adsorbed F atom on suspended single-layer penta-PdS2 by HSE06 (remark: a hybrid suits the metal reservoir poorly; not checked against measurements) -> formation energy when neutral (from F2 gas) -0.75 eV